{"formula": "ZrNi6Ge6", "sg": "P6/mmm", "xc": "r2SCAN meta-GGA", "Zr 4d projected DOS at the Fermi level (states/eV per Zr atom)": 2.12, "Ni 3d projected DOS at the Fermi level (states/eV per Ni atom)": 0.77, "Ge 4s projected DOS at the Fermi level (states/eV per Ge atom)": 0.030, "Ge 4p projected DOS at the Fermi level (states/eV per Ge atom)": 0.31}
{"formula": "Sc2C", "sg": "Fd-3m", "xc": "r2SCAN meta-GGA", "Sc 3d projected DOS at the Fermi level (states/eV per Sc atom)": 0.64, "C 2p projected DOS at the Fermi level (states/eV per C atom)": 0.062}
{"formula": "Cu15AuZn4", "sg": "P4/mmm", "xc": "r2SCAN meta-GGA", "Cu 3d projected DOS at the Fermi level (states/eV per Cu atom)": 0.086, "Au 5d projected DOS at the Fermi level (states/eV per Au atom)": 0.075, "Zn 3d projected DOS at the Fermi level (states/eV per Zn atom)": 0.006}
{"formula": "CeZnSbO", "sg": "P4/nmm", "xc": "r2SCAN meta-GGA", "Ce 5d projected DOS at the Fermi level (states/eV per Ce atom)": 0.002, "Ce 4f projected DOS at the Fermi level (states/eV per Ce atom)": 0.11, "Zn 3d projected DOS at the Fermi level (states/eV per Zn atom)": 0.00, "Sb 5s projected DOS at the Fermi level (states/eV per Sb atom)": 0.00, "Sb 5p projected DOS at the Fermi level (states/eV per Sb atom)": 0.004, "O 2p projected DOS at the Fermi level (states/eV per O atom)": 0.003}
{"formula": "Zr3Co2Zn", "sg": "P4/mmm", "xc": "r2SCAN meta-GGA", "Zr 4d projected DOS at the Fermi level (states/eV per Zr atom)": 0.58, "Co 3d projected DOS at the Fermi level (states/eV per Co atom)": 0.17, "Zn 3d projected DOS at the Fermi level (states/eV per Zn atom)": 0.009}
{"formula": "Y4PSe3", "sg": "Cmmm", "xc": "r2SCAN meta-GGA", "Y 4d projected DOS at the Fermi level (states/eV per Y atom)": 0.64, "P 3p projected DOS at the Fermi level (states/eV per P atom)": 0.050, "Se 4p projected DOS at the Fermi level (states/eV per Se atom)": 0.069}
{"formula": "Ti2Co3Ga2", "sg": "R-3m", "xc": "r2SCAN meta-GGA", "Ti 3d projected DOS at the Fermi level (states/eV per Ti atom)": 0.30, "Co 3d projected DOS at the Fermi level (states/eV per Co atom)": 0.29, "Ga 4s projected DOS at the Fermi level (states/eV per Ga atom)": 0.019, "Ga 4p projected DOS at the Fermi level (states/eV per Ga atom)": 0.15}
{"formula": "V4Mo3Rh", "sg": "Pmmm", "xc": "r2SCAN meta-GGA", "V 3d projected DOS at the Fermi level (states/eV per V atom)": 0.59, "Mo 4d projected DOS at the Fermi level (states/eV per Mo atom)": 0.50, "Rh 4d projected DOS at the Fermi level (states/eV per Rh atom)": 0.51}
{"formula": "BaPdGe3", "sg": "Cmcm", "xc": "r2SCAN meta-GGA", "Ba 5d projected DOS at the Fermi level (states/eV per Ba atom)": 0.20, "Pd 4d projected DOS at the Fermi level (states/eV per Pd atom)": 0.21, "Ge 4s projected DOS at the Fermi level (states/eV per Ge atom)": 0.044, "Ge 4p projected DOS at the Fermi level (states/eV per Ge atom)": 0.31}
{"formula": "MnFe3Rh4", "sg": "P4/mmm", "xc": "r2SCAN meta-GGA", "Mn 3d projected DOS at the Fermi level (states/eV per Mn atom)": 0.13, "Fe 3d projected DOS at the Fermi level (states/eV per Fe atom)": 0.54, "Rh 4d projected DOS at the Fermi level (states/eV per Rh atom)": 0.12}
{"formula": "Sc8CN3S3", "sg": "R-3m", "xc": "r2SCAN meta-GGA", "Sc 3d projected DOS at the Fermi level (states/eV per Sc atom)": 0.63, "C 2p projected DOS at the Fermi level (states/eV per C atom)": 0.029, "N 2p projected DOS at the Fermi level (states/eV per N atom)": 0.047, "S 3p projected DOS at the Fermi level (states/eV per S atom)": 0.059}
{"formula": "Mg2CuZn", "sg": "Cmcm", "xc": "r2SCAN meta-GGA", "Cu 3d projected DOS at the Fermi level (states/eV per Cu atom)": 0.041, "Zn 3d projected DOS at the Fermi level (states/eV per Zn atom)": 0.005}
{"formula": "TiGaGe", "sg": "Cmcm", "xc": "r2SCAN meta-GGA", "Ti 3d projected DOS at the Fermi level (states/eV per Ti atom)": 1.09, "Ga 4s projected DOS at the Fermi level (states/eV per Ga atom)": 0.026, "Ga 4p projected DOS at the Fermi level (states/eV per Ga atom)": 0.25, "Ge 4s projected DOS at the Fermi level (states/eV per Ge atom)": 0.030, "Ge 4p projected DOS at the Fermi level (states/eV per Ge atom)": 0.074}
{"formula": "Sc2Pd2Ga3Ge", "sg": "Cm", "xc": "r2SCAN meta-GGA", "Sc 3d projected DOS at the Fermi level (states/eV per Sc atom)": 0.53, "Pd 4d projected DOS at the Fermi level (states/eV per Pd atom)": 0.11, "Ga 4s projected DOS at the Fermi level (states/eV per Ga atom)": 0.016, "Ga 4p projected DOS at the Fermi level (states/eV per Ga atom)": 0.16, "Ge 4s projected DOS at the Fermi level (states/eV per Ge atom)": 0.016, "Ge 4p projected DOS at the Fermi level (states/eV per Ge atom)": 0.13}
{"formula": "CrFe3", "sg": "Pm-3n", "xc": "r2SCAN meta-GGA", "Cr 3d projected DOS at the Fermi level (states/eV per Cr atom)": 0.61, "Fe 3d projected DOS at the Fermi level (states/eV per Fe atom)": 0.37}
{"formula": "Li7Sn3", "sg": "P21/m", "xc": "r2SCAN meta-GGA", "Sn 5s projected DOS at the Fermi level (states/eV per Sn atom)": 0.025, "Sn 5p projected DOS at the Fermi level (states/eV per Sn atom)": 0.43}
{"formula": "Cu2Cr3SnS8", "sg": "R-3m", "xc": "r2SCAN meta-GGA", "Cu 3d projected DOS at the Fermi level (states/eV per Cu atom)": 0.70, "Cr 3d projected DOS at the Fermi level (states/eV per Cr atom)": 0.22, "Sn 5s projected DOS at the Fermi level (states/eV per Sn atom)": 0.008, "Sn 5p projected DOS at the Fermi level (states/eV per Sn atom)": 0.023, "S 3p projected DOS at the Fermi level (states/eV per S atom)": 0.39}
{"formula": "Ba2Mg3Ag", "sg": "R-3m", "xc": "r2SCAN meta-GGA", "Ba 5d projected DOS at the Fermi level (states/eV per Ba atom)": 1.57, "Ag 4d projected DOS at the Fermi level (states/eV per Ag atom)": 0.034}
{"formula": "MgCu2In", "sg": "P63/mmc", "xc": "r2SCAN meta-GGA", "Cu 3d projected DOS at the Fermi level (states/eV per Cu atom)": 0.071, "In 5s projected DOS at the Fermi level (states/eV per In atom)": 0.060, "In 5p projected DOS at the Fermi level (states/eV per In atom)": 0.50}
{"formula": "La3RuIn", "sg": "P2_1/m", "xc": "r2SCAN meta-GGA", "La 5d projected DOS at the Fermi level (states/eV per La atom)": 0.72, "La 4f projected DOS at the Fermi level (states/eV per La atom)": 0.067, "Ru 4d projected DOS at the Fermi level (states/eV per Ru atom)": 0.30, "In 5s projected DOS at the Fermi level (states/eV per In atom)": 0.020, "In 5p projected DOS at the Fermi level (states/eV per In atom)": 0.39}
{"formula": "AuCrSnSe3", "sg": "Cmcm", "xc": "r2SCAN meta-GGA", "Au 5d projected DOS at the Fermi level (states/eV per Au atom)": 0.14, "Cr 3d projected DOS at the Fermi level (states/eV per Cr atom)": 0.37, "Sn 5s projected DOS at the Fermi level (states/eV per Sn atom)": 0.13, "Sn 5p projected DOS at the Fermi level (states/eV per Sn atom)": 0.085, "Se 4p projected DOS at the Fermi level (states/eV per Se atom)": 0.18}
{"formula": "La6FeRh2", "sg": "P2_1/c", "xc": "r2SCAN meta-GGA", "La 5d projected DOS at the Fermi level (states/eV per La atom)": 0.83, "La 4f projected DOS at the Fermi level (states/eV per La atom)": 0.076, "Fe 3d projected DOS at the Fermi level (states/eV per Fe atom)": 0.46, "Rh 4d projected DOS at the Fermi level (states/eV per Rh atom)": 0.17}
{"formula": "Ba3Ag5", "sg": "Cmcm", "xc": "r2SCAN meta-GGA", "Ba 5d projected DOS at the Fermi level (states/eV per Ba atom)": 0.67, "Ag 4d projected DOS at the Fermi level (states/eV per Ag atom)": 0.024}
{"formula": "SrPdAu4In", "sg": "I-4m2", "xc": "r2SCAN meta-GGA", "Sr 4d projected DOS at the Fermi level (states/eV per Sr atom)": 0.50, "Pd 4d projected DOS at the Fermi level (states/eV per Pd atom)": 0.60, "Au 5d projected DOS at the Fermi level (states/eV per Au atom)": 0.091, "In 5s projected DOS at the Fermi level (states/eV per In atom)": 0.080, "In 5p projected DOS at the Fermi level (states/eV per In atom)": 0.50}